1. Bi<sub>2</sub>Ge<sub>3</sub>Se<sub>6</sub> (R-3m): r2SCAN+D4 net magnetic moment 0.00 μB per atom
2. Ti<sub>9</sub>O<sub>2</sub>N<sub>4</sub> (P-3c1): DFT-r2SCAN net magnetic moment 0.00 μB per atom
3. La<sub>2</sub>BiInN<sub>2</sub> (R3m): DFT-HSE06 net magnetic moment 0.00 μB per atom
4. GaAs3O9 (P21/c): DFT-r2SCAN net magnetic moment 0.00 μB per atom
5. RbHf5Ti2N8 (P-6m2): DFT-r2SCAN net magnetic moment 0.00 μB per atom
6. Hf<sub>8</sub>PdZn<sub>2</sub>Tl<sub>2</sub> (I4/mmm): DFT-r2SCAN net magnetic moment 0.00 μB per atom
7. Ag14RhI3F12 (C2/m): r2SCANh net magnetic moment 0.07 μB per atom
8. SiTe<sub>2</sub> (I-43m): r2SCAN+rVV10 net magnetic moment 0.00 μB per atom
9. CaTh<sub>2</sub>Ge<sub>2</sub> (P4/mbm): DFT-r2SCAN net magnetic moment 0.00 μB per atom
10. Lu<sub>15</sub>Co<sub>19</sub>Ni<sub>14</sub> (R3m): DFT-r2SCAN net magnetic moment 0.51 μB per atom
11. Y<sub>5</sub>Bi<sub>18</sub>IrO<sub>36</sub> (P-3): DFT-r2SCAN net magnetic moment 0.00 μB per atom
12. Al3SbTe3 (P63mc): r2SCAN+rVV10 net magnetic moment 0.00 μB per atom
13. PbNiO3 (Pnma): DFT-HSE06 (remark: the magnetic order is undecided) net magnetic moment 0.00 μB per atom
14. NiPt<sub>4</sub>Te<sub>4</sub> (P2/m): DFT-r2SCAN net magnetic moment 0.00 μB per atom
15. Li<sub>2</sub>Ba<sub>2</sub>(O<sub>2</sub>)<sub>3</sub> (P-1): DFT-r2SCAN net magnetic moment 0.00 μB per atom
16. LiDyO<sub>2</sub> (Pnma): r2SCAN+rVV10 (remark: 4f moments left out) net magnetic moment 0.00 μB per atom
17. Zr2CBi2 (P63/mmc): DFT-r2SCAN net magnetic moment 0.00 μB per atom
18. Li2CeCl6 (P42/mnm): DFT-r2SCAN net magnetic moment 0.00 μB per atom
19. Hf2Pd12Cu2I3 (P-4m2): r2SCAN+rVV10 net magnetic moment 0.00 μB per atom
20. Nb<sub>4</sub>AlC<sub>3</sub> (P6<sub>3</sub>/mmc): DFT-r2SCAN net magnetic moment 0.00 μB per atom
21. MnSb2SiO6 (P-1): r2SCAN+U net magnetic moment 0.00 μB per atom
22. PdRuF<sub>6</sub> (R-3): DFT-r2SCAN (remark: the magnetic order is undecided) net magnetic moment 0.00 μB per atom
23. Mg2SeS (P4/mmm): DFT-r2SCAN net magnetic moment 0.00 μB per atom
24. Y10Rh3Pd27 (I4/m): DFT-r2SCAN (remark: the magnetic order is undecided) net magnetic moment 0.08 μB per atom
25. Fe7Ni16B6 (F-43m): DFT-r2SCAN net magnetic moment 0.85 μB per atom
26. Hf2Si2Te3S4 (P-1): r2SCAN+rVV10 net magnetic moment 0.00 μB per atom
27. Zn<sub>4</sub>Ga<sub>3</sub>Al<sub>5</sub>O<sub>16</sub> (P1): DFT-HSE06 net magnetic moment 0.00 μB per atom
28. Bi2CuO4 (P-1): r2SCAN+U+rVV10 net magnetic moment 0.00 μB per atom
29. Ba<sub>20</sub>OTe<sub>19</sub> (P-1): DFT-r2SCAN net magnetic moment 0.00 μB per atom
30. alpha-NaVO<sub>3</sub>: DFT-PBEsol net magnetic moment 0.00 μB per atom
31. ThSiTe (I4/mmm): r2SCAN+rVV10 net magnetic moment 0.00 μB per atom
32. La<sub>2</sub>BiSb (P4/mmm): DFT-r2SCAN net magnetic moment 0.00 μB per atom